elemental silicon (Si) (space group Fd-3m), tensile axis ∥ [110], all other σij = 0
functional: DFT-r2SCAN
remark: on a k-mesh that may miss the band edges
computed band-gap energy at 12.5% tensile elongation: 0.00 eV
computed band-gap energy at 15% tensile elongation: 0.00 eV
computed band-gap energy at 17.5% tensile elongation: 0.00 eV
computed band-gap energy at 20% tensile elongation: 0.00 eV
computed band-gap energy at 22.5% tensile elongation: 0.00 eV
computed band-gap energy at 25% tensile elongation: 0.00 eV